NaBS₂ (P2₁/c), (010) slab, 8.2 Å film by PBEsol → surface energy σ 0.42 J/m^2
beta-Ge₃N₄, (0001) slab, 4.6 Å film by PBEsol → surface energy σ 2.24 J/m^2
CdSb (Pbca), (010) surface, 8.3 Å film by SevenNet-l3i5 (machine-learned potential) → surface energy σ 0.28 J/m^2
Au (Fm3̄m), (311) slab, 12.5 Å film by LDA (remark: doubtful: it includes the strain energy of another functional's geometry) → surface energy σ 1.38 J/m^2 [lab value: Au (Fm-3m): mean surface energy 1.41 J/m² (near melting point)]
Ru₂Pt₂NiAl₅ (P4mm), (110) slab, 6.5 Å film by MACE-MPA-0 (machine-learned potential) → surface energy σ 1.56 J/m^2
fcc Cu, (110) slab, 8.8 Å film by EAM (force field) → surface energy σ 1.48 J/m^2 [lab value: Cu (Fm-3m): mean surface energy 1.7 J/m² (approximate, solid-vapour)]
Na₂Bi₂S₃Te (Cm), (010) slab, 8.3 Å film by PBE → surface energy σ 0.29 J/m^2
CrCTe (Pmn21), (100) surface, 5.1 Å film by PBE → surface energy σ 0.56 J/m^2